DFT-PBEsol run on Ti2W3Ni [C2], at 8 GPa finished: average volume per atom = 14.6 A^3/atom
DFT (r2SCAN) run on orthorhombic GeSe₂ (germanium diselenide) [Fdd2], +1.8% shear strain between [100] and [010] finished: CBM effective mass = 2.82 m_0
PET-OMat-S (machine-learned potential) run on orthorhombic Li₄NiN₂ [Immm] (remark: not the ground state) finished: B0 = 48 GPa
hybrid DFT (HSE06) run on tetragonal Y₂BiC₂ [I4/mmm] finished: heat of formation = 0.32 eV per atom
MACE-MPA-0 (machine-learned potential) run on orthorhombic HfSn₂GeO₈ [Cmmm] (remark: without LO-TO splitting) finished: top zone-centre optical mode = 747 cm-1
DFT-PBEsol run on tetragonal Cs₂BaCdAs₂ [I4mm] finished: average volume per atom = 36.7 A^3/atom
MACE-MPA-0 (machine-learned potential) run on rhombohedral NbMo₆ [R-3m], +2.4% biaxial strain in the (0001) plane, other dimensions held finished: strain-induced change in total energy = 34.94 meV atom⁻¹, average in-plane stress (tensile positive) = 13.56 GPa
DFT-PBEsol run on monoclinic Y₃Pd₂Mg₄ [C2/m] finished: average volume per atom = 23.3 A^3/atom
SevenNet-l3i5+D3(BJ) (machine-learned potential) run on tetragonal BaSr₂GaO₄F [I4/mcm] (remark: without LO-TO splitting) finished: top zone-centre optical mode = 634 cm-1
PBEsol+D3(BJ) run on Si2C3 [C2/m] finished: CBM effective mass = 0.58 m_0
DD-r2SCANH run on monoclinic MgIn₂Se₂Te₂ [C2], -3.6% biaxial strain in the (001) plane, other dimensions held finished: computed energy band gap = 2.18 eV
DFT (LDA) run on CoNiCu2 [P-6m2] finished: magnetization M = 0.43 μB/atom
PET-OMAD-S (machine-learned potential) run on monoclinic Cu₂HgSnSTe₃ [Cm], +3% uniaxial strain along [010], other dimensions held finished: strain-induced change in total energy = 6.142 meV atom⁻¹, applied uniaxial stress (σ > 0 for tension) = 2.372 GPa
DFT-PBEsol run on tetragonal Cu₄PtAl₅ [P4/mmm] (remark: without LO-TO splitting) finished: top zone-centre optical mode = 374 cm-1
TASK run on WVO4 [I41md] finished: mean density of states in a window of roughly ±0.4 eV centred on EF = 0.351 states/eV per atom
DFT-PBEsol run on cubic Fe₄Co₈Ga₃Si [Pm-3m] finished: mean density of states in a window of roughly ±0.4 eV centred on EF = 0.660 states/eV per atom, spin polarisation near the Fermi level = -34.03 %, largest atomic spin magnetic moment = 2.777 μ_B